crystal	case	functional	q_Bader(K) [e]	shortest K-S distance [angstrom]
one K adatom on free-standing monolayer 1H-MoS₂ with a 21.8° pentagon-heptagon tilt boundary containing S-S bonds	adsorbed state, relaxed	r2SCAN+rVV10	0.90	3.11